With r2SCAN ΔSCF, we obtain for a Ti atom (bonded to 1 C at 1.99 Å and 5 N at 2.09 to 2.32 Å; bonded to the added C; 2.0 Å into the electrode from the electrode's outer plane) at interstitial C (in the electrode's outer plane) in a stack of TiN(001)/a-HfO2/TiN(001) stack with 5.2 extra O atoms per nm² (remark: atoms' shifts narrowly missed their lab check; one small model of the interface; the stack has a lower, rebuilt form; includes a wider rearrangement of the stack; atoms move off their sites) a Ti 2p core-level shift (CLS) referenced to the same atom in the defect-free cell of -0.17 eV.
Calculations on the Mg_Ti-V_O associate in anatase TiO2 (I4_1/amd) (charge 0, atom: Ti with 5 O at 1.77 to 2.01 Å, 2.2 Å from the defect) with HSE06 ΔSCF on r2SCAN geometries (remark: such values missed their lab check, which had only other elements) yield a binding-energy shift of the Ti 2p photoemission peak from its position in the defect-free material of -0.47 eV.
With PBEsol ΔSCF on r2SCAN geometries, we obtain for the V_O-V_Sr associate in tetragonal SrTiO3 (I4/mcm) (charge 0, on the O site with 2 Ti at 1.96 Å and 4 Sr at 2.67 to 2.85 Å, atom: Ti with 5 O at 1.78 to 1.97 Å, 2.1 Å from the defect) (remark: such values missed their lab check, which had only other elements) a binding-energy shift of the Ti 2p photoemission peak from its position in the defect-free material of -0.22 eV.
Calculations on the Ti_Hf-V_O associate in monoclinic HfO2 (P2_1/c) (charge +2, on the O site with 3 Hf at 2.04 to 2.14 Å, atom: Ti with 6 O at 1.90 to 2.24 Å, part of the defect) with r2SCAN ΔSCF (remark: such values missed their lab check, which had only other elements) yield a Ti 2p core-level shift with respect to Ti_Hf in the 0 charge state of 0.42 eV, a Ti 2p BE shift due to initial-state effects, relative to the Ti-on-Hf defect at q = 0 of 0.35 eV and a final-state screening term in ΔEB(Ti 2p) relative to Ti_Hf(q = 0) of 0.07 eV.